First-principles data

LaTaNi2Ge2 (P-3m1) by LAK => volume 18.4 Å³ per atom